## Sn5S3Te2 in R-3m
PBEsol results
volume: 26.4 Å³ per atom

## SnGeO4 in I41/a
PBEsol results
remark: doubtful
ε(0): 20.8

## Zr2TiGeO8 in Cm
r2SCAN results
cell length a: 12.52 Å
b: 3.852 Å
c: 6.855 Å
mass density: 4.519 g/cc
average distance from each atom to its closest neighbor: 1.889 Å
lattice angle β of the conventional cell: 106.6 degrees

## BeZnO2 in P3m1
PBEsol results
remark: doubtful: it includes the strain energy of another functional's geometry
E_f: -1.97 eV atom⁻¹

## NbWTe4 in P-6m2
PBEsol results
remark: doubtful: it includes the strain energy of another functional's geometry
E_f: -0.27 eV atom⁻¹

## Ba2CoSi2O7 in P-421m
PBE results
magnetic moment: 0.25 μB/atom

## ZrSiC2 in P3m1
PBEsol results
hole effective mass (harmonic mean over directions): 0.236 m₀

## PtIrSi in F-43m
PBE results
DOS near EF (about ±0.2 eV): 0.311 states/eV per atom
average Fermi velocity: 9.980 10⁵ m/s

## Na2BiSbO6 in R3, under biaxial strain of +1% in the (0001) plane
PET-OMat-S (machine-learned potential) results
E_strain: 2.041 meV atom⁻¹
average in-plane stress (tensile positive): 2.243 GPa

## In3AlAs4 in P3m1
LDA results
remark: doubtful: the gap is so narrow that the bands may be crossed or inverted
calculated band-gap energy: 0.08 eV

## InGa5Al2S8 in P3m1
PBE0@PBE results
calculated lowest direct band-gap energy E_dir: 2.981 eV

## SnGeO3 in C2/m, +1.5% biaxial strain in the (001) plane
PBE0@PBE results
calculated lowest direct band-gap energy E_dir: 2.430 eV